BiCoO2S [Pmm2, no. 25], under an applied pressure of 4.5 GPa by SCAN -> largest on-site spin moment 1.810 μ_B
4H-Cu [P63/mmc], +1.5% uniaxial strain along [11-20], other dimensions held by GGA-PBEsol -> lowest zone-center optical phonon frequency (negative if imaginary) 86.69 cm⁻¹
CuPt-ordered InAs0.5Sb0.5 [R3m, no. 160] by GGA-PBE -> volume per atom 33 Å³/atom
ordered Ga1.5Al0.5NAs [Cmm2, no. 35], +1% equibiaxial strain in (001), other strain components zero by LDA -> density of states within about 0.2 eV of the Fermi energy 0.126 states/eV per atom